TiSnSi₂O₈ in P3m1, No. 156 was studied in SevenNet-l3i5 (machine-learned potential) (remark: doubtful: the cell and its end members may not have kept one structure), where its enthalpy of mixing ΔH_mix from the P3m1 end members TiSi₃O₈ and TiSn₃O₈ equals 2.012 meV atom⁻¹.